| crystal | system | method | remark | result |
|---|---|---|---|---|
| amorphous Ga-Zn oxide (Ga:Zn = 5:1) | O atom (bonded to 3 Ga; 3.43 Å from the defect) at interstitial H (charge +1; as a hydroxyl; nearest metals Ga at 2.4 Å, Ga at 2.4 Å, Ga at 2.8 Å, Zn at 2.9 Å and Ga at 3.0 Å) | HSE06 on r2SCAN geometries | such values missed their lab check; a learned potential made the glass | ¹⁷O NMR quadrupolar coupling parameter C_Q 6.43 MHz |
| amorphous In-Ga-Zn oxide (In:Ga:Zn = 1:4:1) | O atom (neighbours Ga at 1.83 Å (which has 4 O), Ga at 1.85 Å (4 O), In at 2.24 Å (5 O); 2.34 Å from the defect) at an O vacancy (charge +2; the missing O was bonded to 2 Ga and 1 Zn; nearest metals Ga at 2.1 Å, Ga at 2.4 Å, Ga at 2.8 Å, Ga at 3.0 Å and Zn at 3.2 Å) | r2SCAN | such values missed their lab check; a learned potential made the glass | ¹⁷O NMR quadrupolar coupling parameter C_Q 6.10 MHz; η (EFG) 0.15 |